At the DFT (r2SCAN) level, trigonal NiPd3In2 in P-3m1 (in the NiCu3In2 lattice) shows a mean distance to the closest neighbouring atom of 2.602 Å and an avg. NN distance at the Pd site (14 neighbors) of 2.834 Å. According to r2SCAN+rVV10, rhombohedral GeSe in R-3m (+1.2% [1-100]/[11-20] shear strain) has a mean distance to the closest neighbouring atom of 2.538 Å, a minimum distance from Se to its nearest neighbors of 2.538 Å and a longest Se–X distance (X = first-shell neighbor) of 2.557 Å. At the DFT (r2SCAN) level, triclinic LaYO4 in P1 (+4.5% biaxial (010) strain at constant perpendicular cell length) shows a mean distance to the closest neighbouring atom of 2.023 Å, a minimum distance from Y to its nearest neighbors of 2.210 Å and a longest Y–X distance (X = first-shell neighbor) of 2.534 Å. According to DFT (r2SCAN), cubic Zr3Te in Pm-3n (in the Ti3Te lattice) has a mean distance to the closest neighbouring atom of 2.670 Å and an avg. NN distance at the Zr site (14 neighbors) of 3.014 Å. At the hybrid DFT (HSE06) level, cubic Ba2RuAlO6 in Fm-3m (+3% [110]/[001] shear strain) (remark: not the ground state) shows a mean distance to the closest neighbouring atom of 2.123 Å, a minimum distance from Ba to its nearest neighbors of 2.752 Å and a longest Ba–X distance (X = first-shell neighbor) of 2.811 Å. According to DFT (r2SCAN), monoclinic La2AgAuIn2Ga4 in C2 (+1.6% biaxial (001) strain at constant perpendicular cell length) has a mean distance to the closest neighbouring atom of 2.753 Å, a minimum distance from Au to its nearest neighbors of 2.519 Å and a longest Au–X distance (X = first-shell neighbor) of 2.735 Å. At the DFT (r2SCAN) level, monoclinic K2Tl3InBr6 in C2 (+1.5% biaxial (001) strain at constant perpendicular cell length) shows a mean distance to the closest neighbouring atom of 3.336 Å, a minimum distance from Br to its nearest neighbors of 3.323 Å and a longest Br–X distance (X = first-shell neighbor) of 3.408 Å. At the DFT (r2SCAN) level, tetragonal Nb2Ni in I4/mcm (+2.4% biaxial (100) strain at constant perpendicular cell length) shows a mean distance to the closest neighbouring atom of 2.601 Å, a minimum distance from Ni to its nearest neighbors of 2.487 Å and a longest Ni–X distance (X = first-shell neighbor) of 2.683 Å. According to DFT (PBEsol), tetragonal Gd2ScInO in P4/mmm (remark: not the ground state) has a mean distance to the closest neighbouring atom of 2.491 Å. According to DFT (r2SCAN), HfWTiN3 in P-3m1 (on the lattice of HfZrTiN3) has a mean distance to the closest neighbouring atom of 2.219 Å and an avg. NN distance at the W site (6 neighbors) of 2.230 Å. At the DFT (r2SCAN) level, rhombohedral NaIrSe2 in R3m (in the NaIrS2 lattice) shows a mean distance to the closest neighbouring atom of 2.549 Å and an avg. NN distance at the Se site (3 neighbors) of 2.462 Å. At the DFT (r2SCAN) level, YLiAu4 in R3m (on the lattice of YPdAu4) shows a mean distance to the closest neighbouring atom of 2.837 Å and an avg. NN distance at the Li site (6 neighbors) of 2.720 Å.